Computed values

formula  space group  system  functional  remark  result  observed
HfZrCl8  P2, no. 3  -  vdW-DF-C09  doubtful  hole conductivity effective mass (directional harmonic mean) 1.978 m0  -
In4AsPO10  P1, no. 1  -  GGA-PBE  doubtful  hole conductivity effective mass (directional harmonic mean) 2.248 m0  -
Na2TaNbO6  Fm-3m, no. 225  -  GGA-PBE  doubtful  hole conductivity effective mass (directional harmonic mean) 1.698 m0  -
PbBi2Te4  -  sheet  LAK  -  hole conductivity effective mass (directional harmonic mean) 0.271 m0  -
SnCSi22  Amm2, no. 38  -  GGA-PBEsol  doubtful: the gap is so narrow that the bands may be inverted  hole conductivity effective mass (directional harmonic mean) 0.256 m0  -
Sc4AlN5  Immm, no. 71  -  r2SCAN meta-GGA  -  hole conductivity effective mass (directional harmonic mean) 0.376 m0  -
Bi2Te2S  R-3m, no. 166  ultrathin sheet, number of layers: 3  DFT-LDA  -  hole conductivity effective mass (directional harmonic mean) 0.186 m0  -
Sn3GeO4  I4mm  sheet, 1 layer  rev-vdW-DF2  doubtful  hole conductivity effective mass (directional harmonic mean) 6.329 m0  -
platinum disulfide  P-3m1, no. 164  ultrathin sheet, 1-layer-thick film  optB88-vdW  doubtful  hole conductivity effective mass (directional harmonic mean) 0.812 m0  -
magnesium metavanadate  Amm2, no. 38  -  GGA-PBE  doubtful  hole conductivity effective mass (directional harmonic mean) 2.610 m0  -
Al2InGaSe4  -  ultrathin sheet  PBE+D3(BJ)  doubtful  hole conductivity effective mass (directional harmonic mean) 8.297 m0  -
K2TaNbO6  Fm-3m, no. 225  -  GGA-PBE  doubtful  hole conductivity effective mass (directional harmonic mean) 1.536 m0  -
selenium  P3_121, no. 152  -  PBE+D3(BJ)  -  hole conductivity effective mass (directional harmonic mean) 0.237 m0; ω_max(Γ) of the simulation cell 223.9 cm^-1  hole mass 1.4 m_e (trigonal, density-of-states)
RbNaF2  P4/mmm, no. 123  -  DFT-LDA  doubtful  hole conductivity effective mass (directional harmonic mean) 1.880 m0  -
Cs3KAg2Bi2  Pm, no. 6  -  GGA-PBEsol  -  hole conductivity effective mass (directional harmonic mean) 4.059 m0; excess enthalpy over a mechanical mixture of Cmcm K2AgBi and Cmcm Cs2AgBi 7.663 meV per atom  -
SiCO4  C222_1, no. 20  -  GGA-PBEsol  -  hole conductivity effective mass (directional harmonic mean) 1.918 m0; Hill-averaged shear modulus G_H 63.10 GPa; Hill Young's modulus E_H 135.3 GPa  -